Simulation summary

At the r2SCAN+rVV10 with HSE06 band edges level, substitutional Al on the Ti site in monoclinic Pb2Ti3O8 (C2/m) (2a site, fractional coordinates 0, 0, 0, growth limit where the defect forms most readily) shows a formation energy with Fermi level in mid gap of 0.00 eV.

At the r2SCAN with HSE06 band edges level, a Nb antisite on the Al site in monoclinic BaAlNbO5 (C2/c) (growth conditions giving the lowest defect formation energy) (remark: further charges may be stable) shows a formation energy with Fermi level in mid gap of -2.71 eV.

According to r2SCAN with HSE06 band edges, substitutional Al on the Ti site in hexagonal Mg2Ti3O8 (P63mc) (growth conditions giving the lowest defect formation energy) (remark: further charges may be stable) has a formation energy with Fermi level in mid gap of 0.84 eV.

At the r2SCAN with HSE06 band edges level, a F antisite on the O site in monoclinic NaVO2F2 (P21) (2a site, fractional coordinates 0.41, 0.51, 0.86, growth limit where the defect forms most readily) (remark: further charges may be stable; Its formation energy is below zero at every Fermi level, so either the crystal takes up this defect in bulk, or a competing phase that would limit it isn't listed) shows a formation energy with Fermi level in mid gap of -1.11 eV.

At the r2SCAN with HSE06 band edges level, an O vacancy in hexagonal barium aluminum oxide (P63) (6c position, (x, y, z) = (0.18, 0.68, 0.74), growth chemical potentials minimizing the defect's E_form) (remark: further charges may be stable) shows a formation energy with Fermi level in mid gap of 0.17 eV.

At the r2SCAN with HSE06 band edges level, substitutional Gd on the Mg site in monoclinic MgSiAsP (Cc) (growth conditions giving the lowest defect formation energy) shows a formation energy with Fermi level in mid gap of 1.78 eV.

At the r2SCAN with HSE06 band edges level, Cl on O's site in K4SnO4 (P-1) (site 2i at 0.13 0.66 0.58, in the growth that favours it most) shows a formation energy with Fermi level in mid gap of 1.11 eV.

According to r2SCAN with HSE06 band edges, substitutional Mn on the Sb site in double perovskite Sr2YSbO6 (growth conditions giving the lowest defect formation energy) has a formation energy with Fermi level in mid gap of 0.08 eV.

At the r2SCAN with HSE06 band edges level, substitutional Al on the Hf site in hafnium zirconate (P-4m2) (growth conditions giving the lowest defect formation energy) (remark: further charges may be stable) shows a formation energy with Fermi level in mid gap of 0.26 eV.

According to r2SCAN with HSE06 band edges, substitutional Si on the vanadium site in triclinic magnesium pyrovanadate (P-1) (2i, frac. coords. 0.36 0.29 0.86, growth conditions minimizing the defect's E_form) has a formation energy with Fermi level in mid gap of 1.18 eV.

According to r2SCAN with HSE06 band edges, substitutional Cl on the O site in rhombohedral KTlO2 (R-3m) (growth conditions giving the lowest defect formation energy) (remark: further charges may be stable) has a formation energy with Fermi level in mid gap of 1.23 eV.

According to r2SCAN with HSE06 band edges, interstitial O in cubic Y2O3 (Ia-3) (in the growth that favours it most) has a formation energy with Fermi level in mid gap of 0.21 eV.

According to r2SCAN with HSE06 band edges, substitutional W on the Bi site in trigonal BaBi2O6 (P-31m) (in equilibrium with the competing phases the host would decompose into) has a formation energy with Fermi level in mid gap of 0.45 eV.

At the r2SCAN with HSE06 band edges level, an O vacancy in cubic pyrochlore calcium pyroniobate (8a site, fractional coordinates 0.12, 0.12, 0.12, growth limit where the defect forms most readily) (remark: further charges may be stable; The perfect crystal gains by a distortion that a defect or a carrier set off in another calculation, so it is probably unstable at 0 K, and these numbers are for the undistorted form) shows a formation energy with Fermi level in mid gap of -0.56 eV.

According to r2SCAN with HSE06 band edges, substitutional Mn on the Sc site in xenotime-type scandium(III) phosphate (growth conditions giving the lowest defect formation energy) has a formation energy with Fermi level in mid gap of 0.11 eV.

At the r2SCAN+rVV10 with HSE06 band edges level, substitutional Mn on the Ge site in triclinic Tl2GeSe3 (P-1) (growth conditions giving the lowest defect formation energy) shows a formation energy with Fermi level in mid gap of 0.59 eV.

At the r2SCAN with HSE06 band edges level, substitutional Nb on the Hf site in tetragonal BaHfN2 (P4/nmm) (growth conditions giving the lowest defect formation energy) (remark: further charges may be stable) shows a formation energy with Fermi level in mid gap of -0.51 eV.

At the r2SCAN with HSE06 band edges level, substitutional Pb on the Bi site in orthorhombic Ca2BiO2(AsO4) (Cmc21) (growth conditions giving the lowest defect formation energy) shows a formation energy with Fermi level in mid gap of -0.04 eV.

According to r2SCAN with HSE06 band edges, substitutional Sn on the Bi site in triclinic Bi4V2O11 (P-1) (2i, frac. coords. 0.26 0.09 0.35, growth conditions minimizing the defect's E_form) (remark: further charges may be stable) has a formation energy with Fermi level in mid gap of 0.84 eV.

At the r2SCAN with HSE06 band edges level, substitutional F on the O site in tetragonal tribarium silicate (I4/mcm) (4c position, (x, y, z) = (0, 0, 0), growth chemical potentials minimizing the defect's E_form) (remark: further charges may be stable) shows a formation energy with Fermi level in mid gap of -0.85 eV.

According to r2SCAN with HSE06 band edges, a native Ta interstitial in monoclinic aluminum orthotantalate (C2/m) (growth conditions giving the lowest defect formation energy) has a formation energy with Fermi level in mid gap of 0.78 eV.

At the r2SCAN with HSE06 band edges level, substitutional W on the Nb site in wolframite indium orthoniobate (growth conditions giving the lowest defect formation energy) shows a formation energy with Fermi level in mid gap of -1.23 eV.

According to r2SCAN with HSE06 band edges, Cr on Sn's site in Ti3Sn7O20 (Cmmm) (site 4l at 0 0.5 0.1, in the growth that favours it most) has a formation energy with Fermi level in mid gap of 0.57 eV.

At the r2SCAN with HSE06 band edges level, As on Ge's site in BaGe4O9 (P321) (site 6g at 0.15 0.66 0.59, in the growth that favours it most) (remark: The perfect crystal gains by a distortion that a defect or a carrier set off in another calculation, so it is probably unstable at 0 K, and these numbers are for the undistorted form) shows a formation energy with Fermi level in mid gap of -0.02 eV.

According to r2SCAN with HSE06 band edges, Bi on Lu's site in LuBiO3 (Pnma) (in the growth that favours it most) (remark: further charges may be stable) has a formation energy with Fermi level in mid gap of 0.42 eV.

At the r2SCAN with HSE06 band edges level, substitutional Mg on the Tm site in orthorhombic Tm3B5O12 (Pmna) (8i, frac. coords. 0.14 -0.0 0.31, growth conditions minimizing the defect's E_form) (remark: further charges may be stable) shows a formation energy with Fermi level in mid gap of -0.88 eV.

According to r2SCAN with HSE06 band edges, Ga on Mg's site in MgGa2SiN4 (I-42m) (in the growth that favours it most) has a formation energy with Fermi level in mid gap of -0.73 eV.

At the r2SCAN with HSE06 band edges level, a native Al interstitial in rhombohedral GaAlP2 (R3m) (growth conditions giving the lowest defect formation energy) (remark: further charges may be stable) shows a formation energy with Fermi level in mid gap of 3.00 eV.

At the r2SCAN with HSE06 band edges level, Mn on Cu's site in CuHg2GaS4 (I-4) (in the growth that favours it most) (remark: further charges may be stable) shows a formation energy with Fermi level in mid gap of -0.18 eV.

According to r2SCAN with HSE06 band edges, substitutional Nb on the Zr site in monoclinic PZT 80/20 (Cm) (2a site, fractional coordinates 0.45, 0, 0.32, growth limit where the defect forms most readily) (remark: further charges may be stable) has a formation energy with Fermi level in mid gap of -0.56 eV.

At the r2SCAN with HSE06 band edges level, a S antisite on the O site in hexagonal calcium zinc oxysulfide (P63mc) (growth conditions giving the lowest defect formation energy) shows a formation energy with Fermi level in mid gap of 1.02 eV.

According to r2SCAN with HSE06 band edges, substitutional La on the Ba site in tetragonal BaZrN2 (P4/nmm) (growth conditions giving the lowest defect formation energy) (remark: further charges may be stable) has a formation energy with Fermi level in mid gap of -0.58 eV.